Crystal; Space group; Functional; B_0 [GPa]
Er2Mo2C3; C2/m; r2SCAN+rVV10; 176
hexagonal Ti3PtC2; P63/mmc, hexagonal; r2SCAN; 222